Simulation summary

At the HSE level, S on O's site next to interstitial H in monoclinic HfO2 [P21/c] (on the O site with 3 Hf neighbours at a mean 2.08 Å, net spin 0 μB at charge +3 and 1 μB at charge +2) (remark: it has rearranged away from the named sites; one charge is never the lowest (negative U); the host also self-traps holes; such barriers missed their lab check, and real ones can be far lower) shows an E_b,p (classical, CC diagram, q = +2 before capture) of 0.00 eV and a nonradiative hole capture barrier in the Marcus approximation, charge state +2 before capture of 0.00 eV.
At the r²SCAN level, an O atom (bonded to 3 Ga; 3.46 Å from the defect) at an O vacancy (charge +2; the missing O was bonded to 3 Ga; nearest metals Ga at 2.3 Å, Ga at 2.3 Å, Ga at 2.5 Å, Ga at 3.1 Å and Ga at 3.1 Å) in Ga₂O₃ in the amorphous state (remark: such values missed their lab check; a learned potential made the glass) shows an oxygen-17 quadrupolar coupling C_Q of 6.27 MHz and an EFG asymmetry parameter η of 0.27.